Calculated properties

At the transition-state theory with Eckart tunneling on PW6B95-D3(BJ)//ωB97X-D3(BJ) level, BCl(OCH<sub>3</sub>)<sub>2</sub> + CH<sub>3</sub>OH → B(OCH<sub>3</sub>)<sub>3</sub> + HCl (gas-phase protonolysis) (remark: the same calculation in ωB97M-V missed its lab check on rates) shows a log10 of the rate constant in cm³ molecule⁻¹ s⁻¹ (100 °C, high-pressure limit) of -19.2, a log10 of the rate constant in cm³ molecule⁻¹ s⁻¹ (200 °C, high-pressure limit) of -18.3, a log10 of the rate constant in cm³ molecule⁻¹ s⁻¹ (300 °C, high-pressure limit) of -17.7 and a log10 of the rate constant in cm³ molecule⁻¹ s⁻¹ (400 °C, high-pressure limit) of -17.2.
At the transition-state theory with Eckart tunneling on r2SCAN-D4//ωB97X-D3(BJ) level, the protonolysis of Si(CH<sub>3</sub>)<sub>2</sub>(N(CH<sub>3</sub>)<sub>2</sub>)(NH<sub>2</sub>) by NH<sub>3</sub> in the gas phase, yielding Si(CH<sub>3</sub>)(N(CH<sub>3</sub>)<sub>2</sub>)(NH<sub>2</sub>)<sub>2</sub> and CH<sub>4</sub> (remark: the same calculation in ωB97M-V missed its lab check on rates) shows a log10 of the rate constant in cm³ molecule⁻¹ s⁻¹ (100 °C, high-pressure limit) of -40.2, a log10 of the rate constant in cm³ molecule⁻¹ s⁻¹ (200 °C, high-pressure limit) of -34.8, a log10 of the rate constant in cm³ molecule⁻¹ s⁻¹ (300 °C, high-pressure limit) of -31.2 and a log10 of the rate constant in cm³ molecule⁻¹ s⁻¹ (400 °C, high-pressure limit) of -28.6.
At the transition-state theory with Eckart tunneling on ωB97M-V//ωB97X-D3(BJ) level, the gas-phase protolysis SiH(N(CH3)2)3 + N2H4 → Si(N(CH3)2)3(NHNH2) + H2 (remark: this method missed its lab check on rates) shows a log10 of the rate constant in cm³ molecule⁻¹ s⁻¹ (100 °C, high-pressure limit) of -35.8, a log10 of the rate constant in cm³ molecule⁻¹ s⁻¹ (200 °C, high-pressure limit) of -31.5, a log10 of the rate constant in cm³ molecule⁻¹ s⁻¹ (300 °C, high-pressure limit) of -28.7 and a log10 of the rate constant in cm³ molecule⁻¹ s⁻¹ (400 °C, high-pressure limit) of -26.6.
According to transition-state theory with Eckart tunneling on CCSD(T)//ωB97X-D3(BJ), the gas-phase ligand exchange SiCl3CH3 + Al(CH3)3 → SiCl2(CH3)2 + Al(CH3)2Cl (remark: not checked against measurements) has a log10 of the rate constant in cm³ molecule⁻¹ s⁻¹ (100 °C, high-pressure limit) of -28.0, a log10 of the rate constant in cm³ molecule⁻¹ s⁻¹ (200 °C, high-pressure limit) of -25.4, a log10 of the rate constant in cm³ molecule⁻¹ s⁻¹ (300 °C, high-pressure limit) of -23.6 and a log10 of the rate constant in cm³ molecule⁻¹ s⁻¹ (400 °C, high-pressure limit) of -22.4.
At the transition-state theory with Eckart tunneling on ωB97M-V//ωB97X-D3(BJ) level, the gas-phase oxidative addition MoHCp(CO)2 + H2O → MoH2Cp(OH)(CO)2 (remark: this method missed its lab check on rates; may be far slower at low pressure) shows a log10 of the rate constant in cm³ molecule⁻¹ s⁻¹ (100 °C, high-pressure limit) of -18.1, a log10 of the rate constant in cm³ molecule⁻¹ s⁻¹ (200 °C, high-pressure limit) of -17.2, a log10 of the rate constant in cm³ molecule⁻¹ s⁻¹ (300 °C, high-pressure limit) of -16.6 and a log10 of the rate constant in cm³ molecule⁻¹ s⁻¹ (400 °C, high-pressure limit) of -16.1.
According to transition-state theory with Eckart tunneling on PW6B95-D3(BJ)//ωB97X-D3(BJ), the exchange reaction MoHCl<sub>3</sub>(g) + SiH<sub>4</sub>(g) → MoH<sub>2</sub>Cl<sub>2</sub>(g) + SiH<sub>3</sub>Cl(g) (remark: not checked against measurements) has a log10 of the rate constant in cm³ molecule⁻¹ s⁻¹ (100 °C, high-pressure limit) of -25.3, a log10 of the rate constant in cm³ molecule⁻¹ s⁻¹ (200 °C, high-pressure limit) of -22.7, a log10 of the rate constant in cm³ molecule⁻¹ s⁻¹ (300 °C, high-pressure limit) of -21.0 and a log10 of the rate constant in cm³ molecule⁻¹ s⁻¹ (400 °C, high-pressure limit) of -19.7.
At the transition-state theory with Eckart tunneling on ωB97M-V//ωB97X-D3(BJ) level, the abstraction reaction B(CH<sub>3</sub>)<sub>3</sub> + Cl → B(CH<sub>2</sub>)(CH<sub>3</sub>)<sub>2</sub> + HCl in the gas phase (remark: a lower saddle may exist; overstated, as the saddle lies below the reactants) shows a log10 of the rate constant in cm³ molecule⁻¹ s⁻¹ (100 °C, high-pressure limit) of -9.7, a log10 of the rate constant in cm³ molecule⁻¹ s⁻¹ (200 °C, high-pressure limit) of -10.0, a log10 of the rate constant in cm³ molecule⁻¹ s⁻¹ (300 °C, high-pressure limit) of -10.1 and a log10 of the rate constant in cm³ molecule⁻¹ s⁻¹ (400 °C, high-pressure limit) of -10.2.
At the transition-state theory with Eckart tunneling on ωB97M-V//ωB97X-D3(BJ) level, the gas-phase ligand exchange Ir(CH2CHCHCH2)Cp + AlCl3 → Ir(CH2CHCHCH2)Cl + AlCpCl2 (remark: not checked against measurements; in ωB97M-V at 300 °C it's limited by the products' separation, so only an upper bound; the pair may be trapped as a complex) shows a log10 of the rate constant in cm³ molecule⁻¹ s⁻¹ (100 °C, high-pressure limit) of -30.7, a log10 of the rate constant in cm³ molecule⁻¹ s⁻¹ (200 °C, high-pressure limit) of -25.8, a log10 of the rate constant in cm³ molecule⁻¹ s⁻¹ (300 °C, high-pressure limit) of -22.7 and a log10 of the rate constant in cm³ molecule⁻¹ s⁻¹ (400 °C, high-pressure limit) of -20.4.